First-principles data

Dy2NpN4 (space group Pbam) by r²SCAN => d_NN(Np–N) 2.02 Å, d_NN(Dy–N) 2.33 Å
Zr4RhGa (space group I422) by r²SCAN => d_NN(Rh–Ga) 2.68 Å, d_NN(Zr–Ga) 2.85 Å
LaYCu2Ga2 (space group P-3m1) by r²SCAN => d_NN(Cu–Ga) 2.53 Å, d_NN(Y–Cu) 2.97 Å, d_NN(La–Ga) 3.29 Å
Ag5AlF8 (space group I-4) by r²SCAN => d_NN(Al–F) 1.71 Å, d_NN(Ag–F) 2.25 Å
KTaVO5 (space group C2/c) by r2SCAN+U => d_NN(V–O) 1.79 Å, d_NN(Ta–O) 1.95 Å, d_NN(K–O) 2.56 Å
BaAg3In (space group I4mm) by r²SCAN => d_NN(Ag–In) 2.76 Å, d_NN(Ba–Ag) 3.58 Å
MnRhIr3 (space group Cm) by r²SCAN => Ir–Ir nearest-neighbor distance 2.67 Å, d_NN(Mn–Ir) 2.67 Å, d_NN(Mn–Rh) 2.69 Å, d_NN(Rh–Ir) 2.70 Å
ZrNiZnIn (space group F-43m) by r²SCAN => d_NN(Ni–In) 2.77 Å, d_NN(Zr–Ni) 2.77 Å, d_NN(Zr–Zn) 2.77 Å